Zr₂ZnN (space group R3̄m, rhombohedral), (112̄0) face, 4.9 Å film
functional: DFT-HSE06
density of states within about 0.2 eV of the Fermi energy: 0.429 states/eV per atom

L12 Ni₃Ge
functional: mBEEF
density of states within about 0.4 eV of the Fermi energy: 0.628 states/eV per atom

YAlSi (space group P6̄2m, hexagonal), (101̄0) face, 6.0 Å film
functional: r²SCAN+SOC
workfunction: 3.01 eV

RuCl₂Br (space group Cc, monoclinic), neutral Cl vacancy defect (site 1 of 2), 32-atom cell
functional: vdW-DF-cx
density of states within about 0.4 eV of the Fermi energy: 0.722 states/eV per atom

KOsOCl₄, isolated sheet
functional: DFT-PBEsol
density of states within about 0.4 eV of the Fermi energy: 0.603 states/eV per atom
spin polarization ratio near the Fermi energy: -19.24 %
largest single-site spin moment (m_max): 0.278 Bohr magnetons

PdPbF6 (space group R-3m), Ga substituting for Pd, 1 in 4
functional: DFT-r2SCAN
lattice parameter a: 7.245 Å
c lattice constant: 6.962 Å
avg. dopant–NN distance (6 neighbors): 1.896 Å
volume change per atom: -1.461 %

SrPt₃Si₂ (space group P6/mmm, hexagonal)
functional: DFT-PBEsol
density of states within about 0.4 eV of the Fermi energy: 0.491 states/eV per atom

RuRhAl₁₂ (space group Amm2, orthorhombic), neutral B interstitial defect, 28-atom cell, from the pure elements
functional: DFT-HSE06
remark: doubtful: it includes the strain energy of another functional's geometry
defect formation enthalpy ΔH_f: 1.44 eV

CoPdAu2Sn4 (space group C2/m), (010) surface, 10.3 Å film
functional: DFT-PBEsol
surface formation energy: 1.07 J m⁻²

MgCuSb (space group Cmc21), Se substituting for Sb, 1 in 8
functional: DFT-r2SCAN
substitutional energy: 0.01 eV

CaInBr3 (space group Cmcm)
functional: PET-OMat-S (machine-learned potential)
average volume per atom: 34.1 Å3/atom

NiCu₃ (space group I4/mmm, tetragonal), (100) face, 3.6 Å film
functional: HISS
calculated band gap: 0.00 eV
experimental value: bulk Cu0.75Ni0.25 (alloy, Fm-3m): band gap 0 eV (metallic, no gap)

CuSO4 (space group P-42c)
functional: DFT-PBEsol
density of states within about 0.4 eV of the Fermi energy: 0.497 states/eV per atom
spin polarization ratio near the Fermi energy: -53.55 %
largest single-site spin moment (m_max): 0.583 Bohr magnetons
experimental value: CuSO4 (Pnma): ordered moment 0.83 μB (for Cu, 4.2 K)

Cs3VO2S2 (space group Imm2), (100) surface, 16.3 Å film
functional: vdW-DF3-opt2
remark: doubtful: it includes the strain energy of another functional's geometry
surface formation energy: 0.13 J m⁻²

Cd₂Zn₃STe₄ (space group R3m, rhombohedral), (112̄0) face, 4.3 Å film
functional: r²SCAN+rVV10
surface formation energy: 0.28 J m⁻²

SrLaCo (space group Cmcm), (001) surface, 5.9 Å film
functional: SevenNet-0 (machine-learned potential)
surface formation energy: 0.25 J m⁻²